First-principles data

* underdense amorphous InGaZnO₄ of density 4.75 g/cm³, O atom (bonded to 1 In and 2 Zn; 3.92 Å from the defect) at interstitial H (charge -1; as a hydroxyl; nearest metals Zn at 2.3 Å, In at 2.6 Å, In at 2.7 Å, In at 2.8 Å and Ga at 2.9 Å): r²SCAN (remark: such values missed their lab check; a learned potential made the glass; metals trap two of the electrons, and in HSE06 such forms are almost never as stable as charge +1; includes a lasting rearrangement of the glass) oxygen-17 quadrupolar coupling C_Q 5.73 MHz, ηQ 0.52